PBEsol+D3(BJ) run on MgCdS2 in P-4m2, -3.6% biaxial strain in the (001) plane, other dimensions held finished: energy relative to the unstrained cell = 27.16 meV/atom, mean in-plane stress, positive in tension = -5.625 GPa
Tersoff (force field) run on SiC in Imm2, +1.5% biaxial strain in the (010) plane (remark: doubtful: it relaxed to a cell whose proportions differ from the given one's by over 8%) finished: energy relative to the unstrained cell = 7.387 meV/atom, mean in-plane stress, positive in tension = 7.482 GPa
r²SCAN run on Mg3HgS4 in Cmmm, +3.6% shear strain between [100] and [010] finished: energy relative to the unstrained cell = 3.511 meV/atom, shear stress = 1.676 GPa
GGA-PBEsol run on AgAlSe₂ in P3m1, trigonal, +1.5% uniaxial strain along [1-100], other dimensions held finished: energy relative to the unstrained cell = 1.457 meV/atom, uniaxial stress, positive in tension = 1.514 GPa
GGA-PBEsol run on Ag4S3O3 in P1, +2% biaxial strain in the (100) plane finished: energy relative to the unstrained cell = 3.092 meV/atom, mean in-plane stress, positive in tension = 1.535 GPa
WC run on CdPb₂S₃ in Immm, orthorhombic, +1.6% biaxial strain in the (001) plane finished: energy relative to the unstrained cell = 4.481 meV/atom, mean in-plane stress, positive in tension = 1.826 GPa
GGA-PBEsol run on Al₂BPAs₂ in P3m1, trigonal, +0.5% biaxial strain in the (0001) plane finished: energy relative to the unstrained cell = 0.473 meV/atom, mean in-plane stress, positive in tension = 0.824 GPa
WC run on Ga3PAs2 in I-4m2, +2.4% biaxial strain in the (001) plane, other dimensions held finished: energy relative to the unstrained cell = 12.95 meV/atom, mean in-plane stress, positive in tension = 3.698 GPa